trigonal Dy2MgO2Cl4 [P-3m1], temperature: 300; r2SCAN+rVV10; lattice thermal conductivity along the most conductive direction at 300 K (dispersion-corrected r2SCAN): 13.6 W/mK; average lattice thermal conductivity κL at 300 K without isotope scattering (Boltzmann transport equation, r2SCAN): 9.47 W/mK; 4-phonon to total scattering rate ratio for heat-carrying modes (phonon BTE, r2SCAN, 300 K): 6 %; thermal-conductivity-weighted median phonon mean free path at 300 K from r2SCAN BTE calculations: 34.9 nm
TaOI2 [Pmma], temperature: 300; r2SCAN+rVV10; lattice thermal conductivity along the most conductive direction at 300 K (dispersion-corrected r2SCAN): 21.9 W/mK; average lattice thermal conductivity κL at 300 K without isotope scattering (Boltzmann transport equation, r2SCAN): 11.49 W/mK; 4-phonon to total scattering rate ratio for heat-carrying modes (phonon BTE, r2SCAN, 300 K): 9 %; thermal-conductivity-weighted median phonon mean free path at 300 K from r2SCAN BTE calculations: 27.3 nm; BTE-calculated LTC along the a axis at 300 K using r2SCAN: 0.86 W/mK; κL along b at 300 K (r2SCAN, phonon BTE): 21.87 W/mK